* BiSn2Ca5 (I4/mcm, no. 140): r²SCAN+rVV10 crystal density 4.28 g/cm3, E_compound − E_competing phases -3 meV atom⁻¹, cohesive energy Ec 3.44 eV atom⁻¹
* Ga3PtBa (Cmcm, no. 63): r²SCAN+rVV10 crystal density 8.44 g/cm3, E_compound − E_competing phases -12 meV atom⁻¹, cohesive energy Ec 4.21 eV atom⁻¹, density of states at the Fermi level 0.33 per eV per atom